Mg1 Ni2 Ta1 (P4/mmm)
functional: DFT (PBEsol)
volume: 14.6 Å³/atom

K1 Rh1 S2 (P-3m1)
functional: DD-r2SCANH
calculated smallest direct gap: 2.253 eV